Computed values

## h-BN (P63/mmc), Mg on B's site next to interstitial H, at the measured lattice, charge +1, C1 but nearly Cs symmetry
DFT (r2SCAN) results
bond length r(H–N) in the defect centre: 1.017 Å
H···A distance (A = nearest acceptor faced by the defect H, here N): 2.192 Å
total spin magnetic moment: 1 μ_B

## the gas-phase protolysis PtCl2(CO)2 + CH3C(O)OH → Pt(CH3C(O)O)Cl(CO)2 + HCl
ωB97X-D3(BJ) results
remark: a species has a lower, rearranged form
ΔrS(298 K, 1 bar): -21.5 J/(mol K)
change in zero-point energy on reaction: -13.1 kJ mol⁻¹

## In-Ga-Zn oxide (amorphous, 1:2:1 metal atomic ratio), Zn atom (bonded to 5 O at 1.93 to 2.30 Å), defect-free, melt-quenched sample 7
LAK on r²SCAN geometries results
remark: such values missed their lab check; a learned potential made the glass
electric quadrupole interaction constant C_Q(⁶⁷Zn): 21.2 MHz

## N,N'-dimethylacetamidinate complex Al(Me-amd)Cl2 adsorbed on the Al-terminated (100) surface of NiAl, Me-amd: N,N'-dimethylacetamidinate
detailed balance with unit sticking on rev-vdW-DF2 results
remark: this method missed its lab check on binding energies
log10 of the desorption rate constant in s⁻¹ at 200 °C: -15.3
log10 of the desorption rate constant in s⁻¹ at 300 °C: -8.8
log10 of the desorption rate constant in s⁻¹ at 400 °C: -4.3

## clean Ru(0001) surface, band of the C-C stretch of CH bonded to two C and Ru (the highest in wavenumber of 5 such; 2 modes per cell) at the reacting site after the step RuCp2 → Ru(C5H5)* + C5H5*, cell area 1.0 nm²
r²SCAN+rVV10 results
remark: not checked against measurements; the product may have lower forms
out-of-plane IR intensity per cell: 0.4 km/mol

## gas-phase dissociative electron attachment e⁻ + Ta(NtBu)F → Ta(NtBu) + F⁻
CCSD(T)//ωB97X-D3(BJ) results
remark: not checked against measurements
0 K thermochemical threshold energy: 2.75 eV

## RuAl(110) with 1.0 Br per nm² on its terrace, etch step *RuBr + *Br → RuBr2(g) (the Ru is an adatom, and takes Br from the terrace), 1.00 nm² surface cell
RPBE//r²SCAN+rVV10 results
remark: not checked against measurements; a higher saddle may lie on the way; its electronic state is in doubt; r2SCAN+rVV10's magnetism here may be an artefact; the open-shell product is less sure
effective activation energy Ea,eff (largest uphill climb from any state to a later one, desorption included): 3.85 eV

## scandium and tungsten co-doped tetragonal-phase ZrO2 (P42/nmc), at 12.5% and 6.25% of cation sites, respectively, fully relaxed, single Zr26Sc4W2O64 SQS
DFT (r2SCAN) results
remark: the same calculation in r2SCAN+rVV10 missed its lab check
energy relative to the polar orthorhombic Pca2_1 phase: -1.6 meV per formula unit

## bilayer of a-HfO2 on top of a-In2O3, O atom (bonded to 3 Hf at 2.06 to 2.40 Å; 1.9 Å from the defect's centre; 1.6 Å into the amorphous HfO2 from the interface) at an O vacancy (charge +2; at the interface) in a stack
HSE06 ΔSCF results
remark: atoms' shifts narrowly missed their lab check; one small model of the interface; includes a wider rearrangement of the stack
O 1s chemical shift relative to the same atom in the absence of the defect: 0.84 eV

## H-covered Ge(111) with one adatom bound to each topmost Ge, etch step (*Ge)GeH(OH)2 + HCl(g) → *GeH + GeHCl(OH)2(g) (HCl breaking the last Ge-Ge back bond), 1.25 nm² surface cell
r²SCAN+rVV10 results
dipole change Δμ per cell along the outward surface normal (TS minus starting surface): -0.30 e Å
Hirshfeld charge on the reacting Cl atom at the transition state: -0.24 e
Hirshfeld charge on the reacting H atom at the transition state: -0.03 e
change in supercell dipole along the outward surface normal, from the pre-reaction surface to the post-reaction surface free of gaseous products: 0.03 e Å

## antiparallel bilayer of H-WTe2 in AbA CbC stacking, sites labeled bottom to top, uppercase for anions and lowercase for cations
optB86b-vdW results
remark: not checked against measurements
E_VBM − E_vac (top side): -4.860 eV
energy of the conduction band bottom with the top-side vacuum level set to zero: -3.723 eV

## amorphous In-Ga-O with In:Ga = 1:2, In atom (bonded to 5 O; 2.86 Å from the defect) at interstitial H (charge +1; as a hydroxyl; nearest metals Ga at 2.2 Å, Ga at 2.4 Å, Ga at 2.5 Å, In at 2.9 Å and Ga at 3.3 Å)
LAK on r²SCAN geometries results
remark: such values missed their lab check, which had only other elements; a learned potential made the glass
C_Q (e²qQ/h) of ¹¹⁵In: 131 MHz

## reduced-density amorphous InGaZnO4 (ρ = 5.24 g cm⁻³), O atom (neighbours Zn at 2.01 Å (which has 4 O), In at 2.09 Å (5 O), In at 2.14 Å (6 O), Zn at 2.16 Å (3 O); 2.92 Å from the defect) at an O vacancy with one H 2.8 Å away (charge -1; as H on metal; the missing O was bonded to 2 Ga and 2 Zn; the metals nearest to the vacant site are Ga at 1.5 Å, Ga at 1.6 Å, Zn at 2.5 Å, Zn at 2.8 Å and Ga at 3.6 Å)
DFT (r2SCAN) results
remark: not checked against measurements; a learned potential made the glass; metals trap two of the electrons, and in HSE06 such forms are almost never as stable as charge +1; without the cell's charged background, about 0.2 eV higher per unit of positive charge; with the core hole its sign may differ
initial-state oxygen 1s core-electron binding energy minus its mean value in the film without defects: -0.13 eV
initial-state ΔBE(O 1s) vs. the same atom without the defect: 0.43 eV

## In-Ga-Zn oxide (amorphous, 3:2:1 metal atomic ratio), O atom (neighbours Ga at 1.90 Å (which has 5 O), Zn at 1.93 Å (4 O), Zn at 1.97 Å (5 O), In at 2.64 Å (5 O); 2.66 Å from the defect) at an O vacancy (charge +2; the missing O was bonded to 2 In, 1 Ga and 1 Zn; nearest metals In at 2.4 Å, In at 2.5 Å, Ga at 2.6 Å, Zn at 2.9 Å and Zn at 3.0 Å), 1 eV smearing, energy calibration from the experimental ZnO peak position
r²SCAN with a full core hole results
remark: such values missed their lab check; a learned potential made the glass
O K-edge onset energy (σ = 0.25 Mb): 532.04 eV
E_centroid (O K-edge XAS, 528–548 eV): 538.69 eV
position of the 1st of 3 absorption peaks at the O K edge: 534.7 eV
absorption peak position E_peak at the O K edge (peak 2 of 3): 538.3 eV
energy of the 3rd of 3 peaks in the O K-edge XAS spectrum: 540.4 eV

## aqueous complexation of [TiO(H2O)5]²⁺ by C6H6O3 yielding [Ti(C6H5O3)(OH)(H2O)3]²⁺ + 2 H2O, ligand, in any protonation state: maltolate
ωB97M-V/SMD//B3LYP-D4 with 12 explicit outer waters plus a DLPNO-CCSD(T) correction found without them results
remark: not checked against measurements, and ωB97M-V/SMD's mean absolute error on binding constants is 2.5 log units
decadic logarithm of Keq at 25 °C: -1.6

## a free-standing (100) film of 6 cation layers cut from cubic (fluorite, Fm-3m) CeO2, with 1 × (O added as a peroxide) on each face per 29 Å² cell
one-shot HSE06 on r²SCAN+rVV10 orbitals and geometries results
remark: this method missed its lab check; the k-mesh can miss a band edge
IP (bulk VBM, average of both sides): 8.44 eV

## reaction Ir(EtCp)(cod)* → Ir(cyclo[CCH2CH2CHCHCH2CH2CH])(EtCp)* + H* on Ir(111) precovered with 3.7 CO per nm², 1.61 nm² cell, cod: 1,5-cyclooctadiene
harmonic transition-state theory on rev-vdW-DF2 results
remark: this method missed its lab check on clean surfaces' barriers; may be too fast, as any rise to the separated fragments isn't counted
base-10 logarithm of the forward reaction rate constant in s⁻¹ at 200 °C: 8.9
base-10 logarithm of the forward reaction rate constant in s⁻¹ at 300 °C: 9.6
base-10 logarithm of the forward reaction rate constant in s⁻¹ at 400 °C: 10.2

## [Sr(C2HO4)(H2O)6]⁺(aq), dodecahedral, singlet, ligand bound by 2 carboxyl O, protonated at carboxyl O; ligand, in any protonation state: oxalate
ωB97M-V/SMD//B3LYP-D4 with no outer waters results
intrinsic atomic orbital (IAO) charge of the Sr atom: 1.78 e
q_IAO(ox): -0.93 e
mean q_IAO per H₂O ligand: 0.03 e
most positive H atomic charge (IAO): 0.434 e

## SiMe3Cl adsorbed on amorphous Si3N4 with 4.3 F and 4.3 NH per nm², coverage 0.86 per nm², intact
r²SCAN+rVV10 results
remark: one small patch, and a learned potential made the glass; the surface is metastable, as it has a lower form
d_min(Cl_ads···H_surf), nonbonded: 2.65 Å
largest Δr(Si–Cl) upon adsorption: 0.024 Å

## SiH3Cl* dissociation to SiH2Cl* + H* on the (110) face of Si-terminated Mo3Si carrying 3.7 PF3 per nm², surface cell area 1.35 nm²
RPBE//rev-vdW-DF2 results
remark: the layer rearranges into a higher form than its reference, and a lower one may exist; the reactant is unbound in this method, so this means little
activation energy (Ea) relative to the adsorbed reactant state: 0.28 eV

## rock-salt PbSe (Fm-3m), B on Pb's site, in the growth that favours it most, with chemical potentials relative to the elements of -0.15 eV for B and -1.01 eV for Pb
r²SCAN+rVV10 with HSE06 band edges + a hydrogenic model with r²SCAN's band mass results
remark: not checked against measurements
formation energy in the 0 charge state with the Fermi level at the valence band maximum: 1.94 eV

## hydroxylated α-cristobalite SiO2(101) with 4.9 single silanols per nm², reaction Fe(CO)5 → Fe(CO)4* + CO (neutral ligand's displacement), 1.63 nm² surface cell
r²SCAN+rVV10 results
remark: not checked against measurements
transition-state energy relative to the adsorbed state: 1.65 eV
saddle-point energy relative to the separated reactants: 1.12 eV
reverse barrier from the adsorbed products: 0.39 eV
maximum uphill energy along the full pathway through desorption, from any state to any later one: 1.65 eV

## gas-phase protolysis Ni(CH2CHCH2)Cp + HN(CH3)2 → Ni(N(CH3)2)Cp + CH3CHCH2
transition-state theory with Eckart tunneling on PBE0-D3(BJ)//ωB97X-D3(BJ) results
remark: the same calculation in ωB97M-V missed its lab check on rates; needs a change of spin, so may be far slower
log10 k_HPL (triplet pathway, T = 100 °C, k in cm³/molecule/s): -23.0
log10 k_HPL (triplet pathway, T = 200 °C, k in cm³/molecule/s): -21.1
log10 k_HPL (triplet pathway, T = 300 °C, k in cm³/molecule/s): -19.7
log10 k_HPL (triplet pathway, T = 400 °C, k in cm³/molecule/s): -18.8

## amorphous In-Ga-O with In:Ga = 1:5, O atom (bonded to 2 In and 1 Ga; 3.45 Å from the defect) at an O vacancy with one H 2.9 Å away (charge -1; as H on metal; the missing O was bonded to 4 Ga; the metals nearest to the vacant site are Ga at 1.4 Å, Ga at 1.5 Å, Ga at 2.4 Å, Ga at 3.5 Å and Ga at 3.8 Å)
LAK on r²SCAN geometries results
remark: such values missed their lab check; a learned potential made the glass; metals trap two of the electrons, and in HSE06 such forms are almost never as stable as charge +1
oxygen-17 quadrupolar coupling C_Q: 4.75 MHz